First-principles data

Mg4Ag5Sn (P4/mmm)
functional: r²SCAN
interband ε_2 at 3 eV: 6.4
interband ε_2 at 5 eV: 2.4

Ti3VIr2 (P-3m1)
functional: r²SCAN
bulk modulus: 206 GPa

Ta2Ru3Zn (P4/mmm)
functional: r²SCAN
partial DOS of Ta 5d states at E_F per eV and Ta atom: 0.27
partial DOS of Ru 4d states at E_F per eV and Ru atom: 0.33
partial DOS of Zn 3d states at E_F per eV and Zn atom: 0.006

NaBaSc(BO3)2 (R-3)
functional: r²SCAN
n(Ba 5p) per atom summed over filled states: 5.9
normalized first moment of the occupied Ba 5p projected density of states about the VBM: -10.56 eV
n(Sc 3d) per atom summed over filled states: 1.2
normalized first moment of the occupied Sc 3d projected density of states about the VBM: -3.32 eV
n(B 2p) per atom summed over filled states: 1.1
normalized first moment of the occupied B 2p projected density of states about the VBM: -4.32 eV

TiFePt14 (P4/mmm)
functional: r²SCAN
average Bader charge of Ti: 1.70 e
average Bader charge of Fe: 1.06 e
average Bader charge of Pt: -0.20 e

NaNiNpS3 (Cmcm)
functional: r²SCAN
sulfur 3p band centre (filled states only, Fermi level at zero): -3.44 eV

Na3B5O9·H2O (Pca21)
functional: r²SCAN
modulus of elasticity in shear: 41.8 GPa
Young's modulus: 105 GPa
negative ratio of transverse to axial strain: 0.26
D_calc: 2.52 g/cc
bulk modulus of elasticity: 72.3 GPa
elastic anisotropy index Aᵁ: 0.96

FrRb3I4 (Cmmm)
functional: r2SCAN+rVV10
m_e*: 0.34 m_e

V12FeGe3 (Pmmm)
functional: r²SCAN
average Bader charge of V: 0.46 e
average Bader charge of Fe: -1.34 e
average Bader charge of Ge: -1.41 e

Sr2Ir2Sn (C2/c)
functional: r²SCAN
unscreened Drude plasma energy: 1.71 eV
lowest unscreened intraband plasma energy over electric-field directions: 1.27 eV
lowest plasmon energy: 11.89 eV
fraction of incident sunlight absorbed by an opaque specimen: 53 %
light transmittance τ_v of a 10 nm layer: 28 %
bandwidth of hyperbolic dispersion: 0.00 eV

ScTi2PtN (I4/mcm)
functional: r²SCAN
unscreened Drude plasma energy: 2.38 eV
lowest unscreened intraband plasma energy over electric-field directions: 2.07 eV
lowest plasmon energy: 13.17 eV
fraction of incident sunlight absorbed by an opaque specimen: 47 %
light transmittance τ_v of a 10 nm layer: 25 %
bandwidth of hyperbolic dispersion: 0.00 eV

CsPb2InBr8 (P-1)
functional: r2SCAN+rVV10
principal component of the electric field gradient at the indium site: 1.94 ×10²¹ V/m²
In quadrupolar asymmetry parameter η_Q: 0.48
In NQCC (absolute value): 36.2 MHz
highest In NQR frequency: 5.93 MHz